When the reaction Hf* + 2 Al(CH3)3(g) → [2 Al in Hf's place, with 2 CH3 adsorbed]* + Hf(CH3)4(g) at a top Hf atom (originally bonded to 6 O) on uncovered monoclinic HfO2 (-111) (1.31 nm² surface cell) is calculated with r2SCAN+rVV10 (remark: not checked against measurements; a state may be metastable), the conversion-step reaction energy (negative = exothermic) is -0.45 eV.
When gaseous GeH(NMe2) (name: (dimethylamido)hydridogermanium) is calculated with binary-encounter-Bethe (BEB) theory on Hartree-Fock orbitals with an ωB97M-V threshold (remark: not checked against measurements), the maximum total ionisation cross section by electron impact is 11.8 Å² and the position of the maximum in the electron ionisation cross-section is 68 eV.
We ran harmonic transition-state theory on rev-vdW-DF2 on decomposition of adsorbed Ir(CH2CHCH2)2(CH2CCH2) to adsorbed Ir(CH2CHCH2)2 and adsorbed CH2CCH2 on the Ir(111) surface (remark: this method missed its lab check on barriers; only an estimate, as no saddle converged; further bonds break past the saddle) and found that its log10 kf(200 °C) in s⁻¹ is 12.2, its log10 kf(300 °C) in s⁻¹ is 12.3, its log10 kf(400 °C) in s⁻¹ is 12.4 and its common logarithm of the rate constant of the back reaction in s⁻¹ per site, at 300 °C and unit coverages is 9.1.
When a Zn atom (bonded to 4 O; 3.06 Å from the defect) at an O vacancy holding one H (charge -1; as H on metal; the missing O was bonded to 2 Ga and 1 Zn; nearest metals Ga at 1.8 Å, Ga at 1.9 Å, Zn at 2.4 Å, Zn at 3.1 Å and Zn at 3.3 Å) in amorphous InGaZnO4 with a low mass density of 5.24 g cm⁻³ is calculated with HSE06 on r2SCAN geometries (remark: such values missed their lab check; a learned potential made the glass; metals trap two of the electrons, and in HSE06 such forms are almost never as stable as charge +1), the QCC C_Q for Zn-67 is 15.2 MHz.
When the reaction Hf(OtBu)4 → Hf(OtBu)3* + OtBu* (Hf(OtBu)4 = tetrakis(tert-butoxo)hafnium) at a full inhibitor layer of trimethoxy(propyl)silane (bound by Si(nPr)(OMe)3 → SiC6H15O3* + ½ H2; 1.9 per nm²) on bare (0001) face of ruthenium (1.57 nm² slab cell, gas phase at 10 Pa) is calculated with transition-state theory on optB88-vdW//r2SCAN+rVV10 (remark: not checked against measurements; from a constrained structure, not a true saddle; the inhibitors move aside, over an unknown barrier; with estimated vibrations), the log k (base 10, k in s⁻¹) for the surface reaction from the adsorbed state at 250 °C is -27.3.
We ran r²SCAN on Se-site Cl at the (111) ISF in zinc(II) selenide (F-43m) (q = +1) and found that its chlorine Bader net charge at the nearest site to the fault plane is -0.68 e, its dNN(Cl), site closest to fault plane is 2.629 Å, its QTAIM charge of Cl at a site remote from the fault is -0.67 e and its shortest interatomic distance to Cl at a site far from the fault is 2.629 Å.
When interstitial nickel (Ni_i) in disilicon dinitride oxide (Cmc2_1) is calculated with r2SCAN with HSE06 band edges (remark: a lower state may be missing; such peaks were too low in GaN), the peak photon energy emitted if hole capture by the 0 charge state is radiative is 1.82 eV.
We ran LDA on r2SCAN+rVV10 geometries on a free-standing (10-10) film of 4 cation layers cut from wurtzite (P63mc) AlN (bare) (remark: not checked against measurements) and found that its surface energy (mean of both faces) is 2.46 J/m2, its energy relative to bulk wurtzite (P63mc) is 591.9 meV per cation and its absolute vacuum-level difference between the two surfaces is 0.01 eV.
When germanium (Fd-3m) (fully relaxed (001)[110] shear deformation) is calculated with r²SCAN, the minimum Ge–Ge distance at maximum stress among atoms that are neighbors in the unstrained crystal is 2.39 Å and the maximum Ge-Ge distance at maximum stress among pairs that are neighbors at zero strain is 2.65 Å.
When the reaction Ga(NH3)* + 3 F* → Ga vacancy + GaF3(NH3)(g) at a top Ga atom (originally bonded to 3 F and 2 O) on fluorinated β-phase Ga2O3(010) with 11.6 F per square nanometre (1.37 nm² surface cell) is calculated with ωB97M-V//r2SCAN+rVV10 (remark: not checked against measurements; the surface is metastable, as it has a lower form), the ΔE_des of the etch product is 5.36 eV.
We ran ωB97M-V//ωB97X-D3(BJ) on loss of H⁻ from gaseous YH2(OH)⁻ to give YH(OH) (remark: not checked against measurements) and found that its fragmentation energy at 0 K is 2.86 eV.
We ran r2SCAN ΔSCF on a hydroxyl's O at interstitial H (charge -1; with two electrons trapped on metals) in a-In–Ga–Zn–O with cation ratio In:Ga:Zn = 2:1:3 (remark: a learned potential made the glass; without the cell's charged background, about 0.2 eV higher per unit of positive charge; most sites may ionize in a larger cell; most sites include a lasting rearrangement of the glass; most sites are probably less stable than at charge +1) and found that its average O 1s chemical shift from the mean oxygen binding energy in the defect-free film (8 sites) is 0.82 eV, its minimum ΔEB(O 1s) over 8 sites, referenced to the mean for O in the defect-free film is -0.05 eV and its O 1s core-level shift (CLS) from the mean O 1s BE of the defect-free film, maximum across 8 sites is 1.37 eV.